crystal & case & functional & summed IAO partial charge of the outer waters [e] \\
\hline
aqueous [Ba(H2SiO4)(H2O)8] & capped square antiprismatic, singlet, ligand bound by 1 O, protonated at O ×2; ligand, in any protonation state: silicate & ωB97M-V/SMD//B3LYP-D4 with 12 explicit outer waters & -0.10 \\
aqueous [In(C5H7O2)2(H2O)2]⁺ ion & octahedral, singlet, ligand bound by 4 carbonyl O; ligand, in any protonation state: acetylacetonate & ωB97M-V/SMD//B3LYP-D4 with 12 explicit outer waters & 0.20 \\